- Cu self-diffusion along the Σ19 (331)[1-10] symmetric tilt grain boundary in fcc Cu: RPBE (remark: the same calculation in r2SCAN missed its lab check) Arrhenius activation energy for diffusion along [11̄0], including any point-defect formation term 0.94 eV, Arrhenius activation energy for diffusion along [116̄], including any point-defect formation term 0.99 eV, activation energy in the easiest direction minus the bulk value -0.75 eV
- Rh self-diffusion along the Σ3 (111)[1-10] symmetric tilt grain boundary in fcc Rh: DFT (r2SCAN) (remark: this method missed its lab check) Arrhenius activation energy for diffusion along [11̄0], including any point-defect formation term 3.27 eV, Arrhenius activation energy for diffusion along [112̄], including any point-defect formation term 3.27 eV, activation energy in the easiest direction minus the bulk value -0.43 eV